## 4H-SiC, Mo incorporated on the Si sublattice, lattice site of multiplicity 2 and Wyckoff letter a, bonded to 4 C, bond lengths averaging 1.88 Å
hybrid DFT (HSE06) results
max. stable charge state q: 2 e

## α-Si₃N₄, interstitial Au atom
DD-RSH-CAM results
remark: a lower state may be missing; a further charge may be stable; this method missed its lab check
max. stable charge state q: 1 e

## α-GeSe [Pnma], La on Ge's site
r2SCAN+rVV10 with HSE06 band edges results
remark: a further charge may be stable; this method missed its lab check
max. stable charge state q: 1 e
minimum stable charge state: 0.00 e

## 3R-MoS2 [R3m], interstitial Ni
DD-RSH-CAM results
remark: a lower state may be missing; a further charge may be stable; this method missed its lab check
max. stable charge state q: 2 e
minimum stable charge state: 0.00 e

## cubic BAs [F-43m], Co on B's site
DD-RSH-CAM results
remark: this method missed its lab check
max. stable charge state q: 0.00 e
minimum stable charge state: -1 e

## BN [F-43m], Zr on B's site
DD-RSH-CAM results
remark: this method missed its lab check
max. stable charge state q: 1 e
minimum stable charge state: 0.00 e

## Al7 In1 N8 [Cm, no. 8], Be incorporated on the In sublattice, alloy with an ordered atomic arrangement
r2SCAN with HSE06 band edges results
remark: a further charge may be stable; this method missed its lab check
max. stable charge state q: 0.00 e
minimum stable charge state: -1 e

## As2 Se3 [C2/m, no. 12], interstitial Mg atom
hybrid DFT (HSE06) results
remark: a further charge may be stable; a lower state may be missing; this method missed its lab check
max. stable charge state q: 2 e
minimum stable charge state: 0.00 e

## HfO2 [P42/nmc], interstitial Ni
hybrid DFT (HSE06) results
remark: a further charge may be stable; a lower state may be missing; this method missed its lab check
max. stable charge state q: 4 e
minimum stable charge state: -2 e

## 2H-MoTe2 [P63/mmc], interstitial Zn
hybrid DFT (HSE06) results
remark: a further charge may be stable; a lower state may be missing; this method missed its lab check
max. stable charge state q: 2 e
minimum stable charge state: 0.00 e

## cubic CeO₂, Zn incorporated on the Ce sublattice
hybrid DFT (HSE06) results
max. stable charge state q: 4 e
minimum stable charge state: -2 e

## As1 Ga1, interstitial H atom
r2SCAN with HSE06 band edges results
max. stable charge state q: 1 e
minimum stable charge state: -1 e

## CuAu-ordered GaAlAs2 [P-4m2], C on Al's site, an ordered alloy
DD-RSH-CAM results
remark: this method missed its lab check
max. stable charge state q: 1 e
minimum stable charge state: -1 e

## alpha-GeTe, interstitial N atom
hybrid DFT (HSE06) results
remark: a lower state may be missing; a further charge may be stable; this method missed its lab check
max. stable charge state q: 0.00 e

## alpha-Al₂O₃, Mg incorporated on the Al sublattice
DD-RSH-CAM results
remark: a lower state may be missing; a further charge may be stable; this method missed its lab check
max. stable charge state q: 3 e
minimum stable charge state: -1 e

## B-Nb2O5 [C2/c], interstitial Na
hybrid DFT (HSE06) results
remark: a lower state may be missing; a further charge may be stable; this method missed its lab check
max. stable charge state q: 1 e
minimum stable charge state: 0.00 e

## wurtzite AlN [P63mc], Pt on Al's site
hybrid DFT (HSE06) results
max. stable charge state q: 2 e
minimum stable charge state: -3 e

## zinc-blende GeSi [F-43m], Mn on Si's site
r2SCAN with HSE06 band edges results
remark: a further charge may be stable; this method missed its lab check
max. stable charge state q: 0.00 e

## rutile SnO2 [P42/mnm], interstitial Cu
hybrid DFT (HSE06) results
remark: a lower state may be missing; this method missed its lab check
max. stable charge state q: 2 e
minimum stable charge state: 0.00 e

## ferroelectric LiNbO₃, Cl incorporated on the O sublattice
hybrid DFT (HSE06) results
remark: a further charge may be stable; this method missed its lab check
max. stable charge state q: 1 e
minimum stable charge state: 0.00 e

## Si, substitutional Ce impurity
r2SCAN with HSE06 band edges results
remark: a further charge may be stable; not checked against measurements
max. stable charge state q: 1 e
minimum stable charge state: -1 e

## rutile MgF2 [P42/mnm], Si on Mg's site
r2SCAN with HSE06 band edges results
remark: a further charge may be stable
max. stable charge state q: 2 e
minimum stable charge state: 0.00 e

## tungstenite (WS₂) [P6₃/mmc, no. 194], Ni incorporated on the W sublattice
hybrid DFT (HSE06) results
remark: this method missed its lab check
max. stable charge state q: 0.00 e

## alpha-quartz SiO₂, interstitial Li atom
DD-RSH-CAM results
remark: a lower state may be missing; a further charge may be stable; this method missed its lab check
max. stable charge state q: 1 e
minimum stable charge state: 0.00 e

## Al1 As1, interstitial Cr atom
hybrid DFT (HSE06) results
remark: a lower state may be missing; a charge may not be stable; a further charge may be stable; this method missed its lab check
max. stable charge state q: 2 e

## Ge, substitutional Fe impurity
r2SCAN with HSE06 band edges results
remark: a further charge may be stable; this method missed its lab check
max. stable charge state q: 0.00 e

## B-Ta₂O₅, Re incorporated on the Ta sublattice
DD-RSH-CAM results
max. stable charge state q: 2 e
minimum stable charge state: -3 e

## B20 RuSi, interstitial C atom
r2SCAN with HSE06 band edges results
remark: a lower state may be missing; a further charge may be stable; this method missed its lab check
max. stable charge state q: 2 e
minimum stable charge state: 0.00 e

## Te1 Zn1, interstitial Cu atom
DD-RSH-CAM results
remark: a lower state may be missing; a further charge may be stable; this method missed its lab check
max. stable charge state q: 1 e

## Ga1 Sb1, interstitial Cl atom
r2SCAN+rVV10 with HSE06 band edges results
remark: a lower state may be missing
max. stable charge state q: 1 e
minimum stable charge state: -1 e

## Al1 Sb1, interstitial Na atom
r2SCAN+rVV10 with HSE06 band edges results
remark: a lower state may be missing
max. stable charge state q: 1 e
minimum stable charge state: 0.00 e

## Ga1 N1, Ge incorporated on the Ga sublattice
r2SCAN with HSE06 band edges results
remark: this method missed its lab check
max. stable charge state q: 1 e
minimum stable charge state: 0.00 e